Calculations on Br2HoI [C2/m, #12] with r2SCAN+rVV10 yield a volume of 36.7 Å³/atom.
Calculations on YNi12B6 [R-3m] with r²SCAN yield a volume of 9.9 Å³/atom.
With r²SCAN, we obtain for Co3Ta4 [P6/mmm, #191] a volume of 14.6 Å³/atom.
With r2SCAN+U, we obtain for Ba2CoMnO4 [P-1, #2] a volume of 16.8 Å³/atom.